[PBE] SbTh₃ (space group Pm3̄m): formation energy = -0.4 eV/atom
[r2SCAN] CoDySi₃ (space group I4mm): formation energy = -0.6 eV/atom
[r2SCAN+rVV10] Cu₂Te₄W (space group I4̄2m): formation energy = -0.1 eV/atom
[r2SCAN+rVV10] Bi₂CsMgPt₅ (space group P4/mmm): formation energy = -0.5 eV/atom
[r2SCAN] C₃Sn₂Ti₄ (space group R3̄m): formation energy = -0.8 eV/atom
[r2SCAN+rVV10] Br₂N₂NbY (space group P2/c): formation energy = -1.6 eV/atom
[r2SCAN+rVV10] LaRhSi₂ (space group Cmcm): formation energy = -1.0 eV/atom
[r2SCAN] Ba₂InPd₂ (space group C2/c): formation energy = -0.7 eV/atom
[r2SCAN+rVV10] Cl₄Cs₂Sn (space group I4/mmm): formation energy = -1.9 eV/atom
[r2SCAN] MgPtBi (space group F-43m): formation energy = -0.6 eV/atom
[optB86b-vdW] I₂OTh (space group R3m): formation energy = -2.3 eV/atom [expt.: I2OTh (phase not stated): formation enthalpy = -992.4 kJ/mol, or -2.571 eV/atom (298 K)]
[r2SCAN] BPt₃ (space group Cm): formation energy = -0.2 eV/atom
[r2SCAN] HgN₂Ti (space group P6₃/mmc): formation energy = -0.6 eV/atom
[r2SCAN] AlO₃Y (space group Cmcm): formation energy = -3.5 eV/atom [expt.: AlO3Y (perovskite, Pnma): formation enthalpy = -1813.4 kJ/mol (298 K)]
[rev-vdW-DF2] Br₂NY₂ (space group P3̄m1), NSP calculation: formation energy = -1.9 eV/atom
[r2SCAN] Cu₄Sn₄Th₃ (space group Immm): formation energy = -0.4 eV/atom